DFT results

formula  symmetry  system  theory  remark  result
SrCa2Ga2  I4/mmm  Ta substituting for Sr, 1 in 5  optB88-vdW  doubtful: it includes the strain energy of another functional's geometry  substitution energy 3.8 eV
BaZnO$_{2}$(010) surface  Pna2$_{1}$  7.3 Å thick  HSE  -  conduction band minimum below the vacuum level 1.3 eV